Computed values

With r2SCAN meta-GGA, we obtain for BaCaNi2Ru2Ge4 (#21) a mean separation ⟨d⟩ between barium and its 16 closest neighbors of 3.394 Å. Calculations on PbSnSeS (#25) with DFT (PBEsol) yield an atomic volume of 26.1 Å3/atom.